First-principles data

Q: What does ωB97M-V//ωB97X-D3(BJ) give for gaseous La(NCO)3 (name: tris(isocyanato)lanthanum)?
A: The ΔE_relax (cation, neutral geometry → cation geometry) is -0.89 eV and the ΔE for anion relaxation from the neutral equilibrium structure is -0.12 eV.

Q: What does ωB97M-V//ωB97X-D3(BJ) give for gaseous Cu(hfac)2 (name: bis(hexafluoroacetylacetonato)copper) (remark: a ground state's spin is unsure)?
A: The ΔE_relax (cation, neutral geometry → cation geometry) is -0.43 eV.

Task: estimate the ωB97M-V//ωB97X-D3(BJ) result for gaseous TiCl3(NMe2) (name: trichloro(dimethylamido)titanium) (remark: the ion is at best metastable).
Answer: ΔE_relax (cation, neutral geometry → cation geometry) -0.62 eV